Within LDA, MoTaSe4 (space group P-6m2, #187) is found to have a density of states within about 0.2 eV of the Fermi energy of 0.441 states/eV per atom. Within PBEsol, Au2PbPSb (space group Amm2) (+2.4% uniaxial strain along [010]) is found to have a density of states within about 0.2 eV of the Fermi energy of 0.360 states/eV per atom, an elastic strain energy of 3.033 meV atom⁻¹ and a longitudinal stress in uniaxial tension (+) or compression (−) of 1.544 GPa. SiC (space group P63/mmc) was studied in vdW-DF-C09, where its density of states within about 0.2 eV of the Fermi energy equals 0.125 states/eV per atom and its energy relative to the R3m phase equals 744.1 meV atom⁻¹. Within LDA, TiSi (space group Cmmm, #65) is found to have a density of states within about 0.2 eV of the Fermi energy of 0.550 states/eV per atom and an average Fermi velocity of 4.514 10⁵ m/s. TiS2 (space group P-3m1, #164) (+0.5% (0001) biaxial strain) was studied in PBE+D3(BJ) (remark: doubtful), where its density of states within about 0.2 eV of the Fermi energy equals 0.170 states/eV per atom. Within PBE, Hg2SSe (space group Amm2, #38) is found to have a density of states within about 0.2 eV of the Fermi energy of 0.401 states/eV per atom and an average Fermi velocity of 5.296 10⁵ m/s. ZrHf2NbN4 (space group Cmmm, #65) was studied in LDA (VWN), where its density of states within about 0.2 eV of the Fermi energy equals 0.369 states/eV per atom. Within PBE, Co4HfZrSi4 (space group C2/m, #12) (+3% uniaxial deformation along [100], cell otherwise fixed) is found to have a density of states within about 0.2 eV of the Fermi energy of 0.512 states/eV per atom, an elastic strain energy of 11.96 meV atom⁻¹ and a longitudinal stress in uniaxial tension (+) or compression (−) of 9.211 GPa. Al2AsSb (space group P4/mmm, #123) was studied in r²SCAN, where its density of states within about 0.2 eV of the Fermi energy equals 0.486 states/eV per atom and its average Fermi velocity equals 6.399 10⁵ m/s. Within PBEsol, a two-dimensional (2D) nanosheet of VOCl (biaxial strain ε_∥ = +2.4%) is found to have a density of states within about 0.2 eV of the Fermi energy of 0.763 states/eV per atom, a spin polarization P close to the Fermi level of 99.55 %, a largest local magnetic moment (spin contribution) of 1.856 μ_B and a mean in-plane 2D stress (positive = tensile) of 3.717 N/m. YScPb (space group I4/mmm, #139) (-2.25% (001) biaxial strain, out-of-plane dimension fixed) was studied in PBE, where its density of states within about 0.2 eV of the Fermi energy equals 1.349 states/eV per atom, its elastic strain energy equals 12.77 meV atom⁻¹ and its half-trace of the in-plane stress tensor (compression negative) equals -3.438 GPa. Zr4Al2CN (space group P-3m1, #164) (+2.4% (0001) biaxial strain) was studied in PBEsol, where its density of states within about 0.2 eV of the Fermi energy equals 0.318 states/eV per atom, its elastic strain energy equals 15.06 meV atom⁻¹ and its half-trace of the in-plane stress tensor (compression negative) equals 6.222 GPa. HfMoN2 (space group P-3m1, #164) (+0.8% (11-20) biaxial strain) was studied in PBE, where its density of states within about 0.2 eV of the Fermi energy equals 0.284 states/eV per atom, its average Fermi velocity equals 3.665 10⁵ m/s, its elastic strain energy equals 2.687 meV atom⁻¹ and its half-trace of the in-plane stress tensor (compression negative) equals 5.006 GPa. Within WC, W3GeSi5 (space group Fmm2, #42) ([001] axis strained uniaxially by -1%) (remark: doubtful) is found to have a density of states within about 0.2 eV of the Fermi energy of 0.089 states/eV per atom. Pb2ZrNbO6 (space group P4/mmm, #123) ([110] axis strained uniaxially by +3%) was studied in LAK, where its density of states within about 0.2 eV of the Fermi energy equals 0.343 states/eV per atom. Within LDA, a two-dimensional (2D) nanosheet of FeSe (biaxial strain ε_∥ = +0.5%) (remark: doubtful) is found to have a density of states within about 0.2 eV of the Fermi energy of 0.674 states/eV per atom, an elastic strain energy of 0.552 meV atom⁻¹ and a mean in-plane 2D stress (positive = tensile) of 0.456 N/m. Pb2AuSbS4 (space group Pmmm, #47) (at a pressure of 1.5 GPa) was studied in vdW-DF-cx, where its density of states within about 0.2 eV of the Fermi energy equals 0.153 states/eV per atom. Hf2TiNiSi4 (space group Pm, #6) (+3.6% shear deformation between [100] and [010]) was studied in PBEsol, where its density of states within about 0.2 eV of the Fermi energy equals 0.534 states/eV per atom, its elastic strain energy equals 5.012 meV atom⁻¹ and its shear stress τ equals 2.887 GPa. TaNbO4 (space group Cmmm, #65) (at a pressure of 3 GPa) was studied in r2SCAN+rVV10, where its density of states within about 0.2 eV of the Fermi energy equals 0.427 states/eV per atom. Within RPBE, hexagonal close-packed Mg (+1% (0001) biaxial strain) is found to have a density of states within about 0.2 eV of the Fermi energy of 0.411 states/eV per atom and an average Fermi velocity of 9.878 10⁵ m/s. Within PBE, TaNbRu2 (space group P4/mmm) is found to have a density of states within about 0.2 eV of the Fermi energy of 0.866 states/eV per atom. Within PBEsol, AlGaP2 (space group P4/mmm, #123) is found to have a density of states within about 0.2 eV of the Fermi energy of 0.486 states/eV per atom and an average Fermi velocity of 6.012 10⁵ m/s. Within PBE, CaNi2Ge2 (space group I4/mmm, #139) is found to have a density of states within about 0.2 eV of the Fermi energy of 0.634 states/eV per atom. Within PBEsol, TaVN2 (space group P-3m1, #164) is found to have a density of states within about 0.2 eV of the Fermi energy of 0.435 states/eV per atom and an average Fermi velocity of 2.845 10⁵ m/s. Within r²SCAN, BaSrZnAs2 (space group P3m1) (remark: doubtful) is found to have a density of states within about 0.2 eV of the Fermi energy of 0.096 states/eV per atom. Within RPBE, PtCu (space group P3m1, #156) (+0.75% (0001) biaxial strain) is found to have a density of states within about 0.2 eV of the Fermi energy of 0.559 states/eV per atom. Within PBE, ZrHfSe4 (space group P4/mmm) (on the lattice of ZrVSe4) (remark: doubtful) is found to have a density of states within about 0.2 eV of the Fermi energy of 0.362 states/eV per atom. MoMnP2 (space group P-3m1, #164) was studied in SCAN, where its density of states within about 0.2 eV of the Fermi energy equals 0.444 states/eV per atom, its average Fermi velocity equals 4.295 10⁵ m/s, its spin polarization P close to the Fermi level equals -1.62 % and its largest local magnetic moment (spin contribution) equals 2.339 μ_B. Within PBE, V2TaCrC4 (space group C2/m, #12) is found to have a density of states within about 0.2 eV of the Fermi energy of 0.461 states/eV per atom, a spin polarization P close to the Fermi level of -3.91 % and a largest local magnetic moment (spin contribution) of 1.384 μ_B. Within PBEsol, MoIrGe2 (space group P21, #4) (-0.8% (001) biaxial strain) is found to have a density of states within about 0.2 eV of the Fermi energy of 0.641 states/eV per atom, an elastic strain energy of 1.026 meV atom⁻¹ and a half-trace of the in-plane stress tensor (compression negative) of -1.383 GPa. TiWN2 (space group P3m1) was studied in LAK, where its density of states within about 0.2 eV of the Fermi energy equals 0.152 states/eV per atom and its average Fermi velocity equals 3.176 10⁵ m/s. LaRu3Si2 (space group P6/mmm, #191) (+2% (10-10) biaxial strain) was studied in PBE, where its density of states within about 0.2 eV of the Fermi energy equals 0.971 states/eV per atom.